Computed values

Q: What does HSE give for layered LiCrO2 [R-3m]?
A: The calculated bandgap energy is 5.0 eV.

Q: What does HSE give for KLa(O2)2 [C2/m]?
A: The calculated bandgap energy is 4.9 eV.